Calculated properties

baddeleyite (ZrO2), Li-for-Zr substitution, charge -2, spin 1/2, about C1 symmetry, nucleus: O with 2 Zr at 1.96 to 1.99 Å and 1 Li at 2.15 Å, 2.82 Å from the atom with the most spin / PBEsol on HSE06 geometries (remark: this charge is never the stable one) / isotropic hyperfine parameter a for ¹⁷O: -3.81 MHz / ¹⁷O anisotropic hfi parameter (A∥ − a)/2: -8.61 MHz / ¹⁷O quadrupole coupling constant: 1.22 MHz / Voronoi spin population of the atom: 0.054 electrons
baddeleyite-type HfO2, complex of interstitial Li and a La-for-Hf substitution, charge +2, spin 1, about C1 symmetry, nucleus: O with 1 Li at 2.03 Å, 2 Hf at 2.08 to 2.30 Å, 1 O at 2.22 Å and 1 La at 2.38 Å, with the most spin / PBEsol on HSE06 geometries / isotropic hyperfine parameter a for ¹⁷O: -21.2 MHz / ¹⁷O anisotropic hfi parameter (A∥ − a)/2: -33.5 MHz / ¹⁷O quadrupole coupling constant: -6.54 MHz / Voronoi spin population of the atom: 0.435 electrons
α-Al2O3, complex of interstitial Cu and a Ca-for-Al substitution, charge -1, spin 1/2, about C3 symmetry, nucleus: O with 4 Al at 1.80 to 2.00 Å, 4.42 Å from the atom with the most spin, mean of 3 alike / r²SCAN on HSE06 geometries (remark: this charge is never the stable one; in a test radical the isotropic part was over 25% off the all-electron value) / isotropic hyperfine parameter a for ¹⁷O: -12.9 MHz / ¹⁷O anisotropic hfi parameter (A∥ − a)/2: -0.61 MHz
rutile GeO2 (P42/mnm), Ir on Ge's site, charge 0, spin 1/2, about D2h symmetry, nucleus: O with 2 Ge at 1.86 to 1.89 Å and 1 Ir at 1.97 Å, 1.97 Å from the atom with the most spin, mean of 4 alike / PBEsol on HSE06 geometries / isotropic hyperfine parameter a for ¹⁷O: -2.08 MHz / ¹⁷O anisotropic hfi parameter (A∥ − a)/2: -7.36 MHz / ¹⁷O quadrupole coupling constant: 7.87 MHz / Voronoi spin population of the atom: 0.044 electrons